Calculated properties

Task: estimate the r²SCAN result for W24N47Cl (#1) (gap: own, wavelength: 1000, thickness: 500).
Answer: calculated absorption onset offset E_onset − Eg 0.39 eV, calculated Kane energy at the minimum direct band gap 0.02 eV, n at 1000 nm 3.18 and birefringence Δn at 1000 nm 0.331

Task: estimate the r²SCAN result for the (110) surface of TiO2(B) (C2/m).
Answer: specific surface energy 0.78 J/m²
As measured, TiO2 (rutile, P42/mnm) has a mean surface energy of 2.2 J/m² (anhydrous surface).

Q: What does r²SCAN give for CaCo2B2 (#70)?
A: The volume is 11.9 Å³/atom.

Task: estimate the r²SCAN result for MgNb3O6 (#182).
Answer: B0 144 GPa

Task: estimate the r²SCAN result for Ba3CaAl8 (#51).
Answer: E_form -0.28 eV/atom

Q: What does r²SCAN+rVV10 give for the (010) surface of Cs4AsCl3 (P21) (remark: may be polar)?
A: The specific surface energy is 0.20 J/m².

Q: What does HSE give for Mg4CdS5 (I-4)?
A: The calculated Eg is 4.01 eV.

Task: estimate the r²SCAN result for ReRh (#62).
Answer: volume 14.1 Å³/atom

Task: estimate the r²SCAN+U result for MnF2 (#61).
Answer: B0 100 GPa
In experiments on MnF2 (rutile, P42/mnm), the bulk modulus is 89.44 GPa (293 K, adiabatic, Hill average of single-crystal constants, pulse ultrasonic).

Task: estimate the r²SCAN result for Fe2Pt3Al (P21/m).
Answer: shear modulus 89 GPa and modulus of elasticity in tension 235 GPa

Task: estimate the r²SCAN result for LuYO3 (P63/mmc).
Answer: E_form -3.79 eV/atom

Q: What does r²SCAN give for LuHO (#216)?
A: The volume is 11.3 Å³/atom.

Task: estimate the r²SCAN+rVV10 result for BaLa3Ga4 (#11).
Answer: shear modulus 20 GPa and modulus of elasticity in tension 51 GPa

Q: What does DD-r²SCANH with spin-orbit coupling give for Zn3BeTe4 (#160)?
A: The offset of the lowest direct gap above the band gap computed with DD-r²SCANH is 0.00 eV.

Task: estimate the r²SCAN result for TaW10Mo3As (#129).
Answer: E_form -0.04 eV/atom

Q: What does HSEsol give for RbPb26Se26F (#107)?
A: The calculated Eg is 0.73 eV.

Q: What does derived from VASP (r²SCAN), and from the RPA on the lowest face (on RPBE's orbitals, with r²SCAN's relaxation) give for B3 BeS?
A: The Griffith fracture toughness KIc from the RPA surface energy is 0.52 MPa √m.

Q: What does r²SCAN give for SrMgSbF (#129)?
A: The net spin moment is 0.00 μB/atom.

Q: What does the study of adsorption in HSE06 (starting from r²SCAN's structures) give for a (100)-oriented Zr3TaC4 surface (#221)?
A: The adsorption energy E_ads of H at the HSE06 level is -0.46 eV.

Task: estimate the r²SCAN+U result for Mg6ZnVO8 (#123).
Answer: calculated Eg 1.47 eV

Task: estimate the r²SCAN result for Au2As3 (#12).
Answer: net spin moment 0.00 μB/atom

Q: What does a learned potential (on structures that it relaxed and DFT didn't) give for LaAlTeO6 (#163) (ion: O, by: vacancy, directions: 1)?
A: The O vacancy migration barrier along the lowest-energy path (machine-learning potential) is 1.87 eV.

Task: estimate the r²SCAN result for a (101)-oriented RhTi2Te4 surface (#12).
Answer: specific surface energy 0.31 J/m²

Task: estimate the r²SCAN+rVV10 result for 2H-VS2 (#194).
Answer: interlayer slip barrier per unit area 1.53 meV/Å^2 and sliding energy barrier (higher value if there are two interlayer gaps) 1.53 meV/Å^2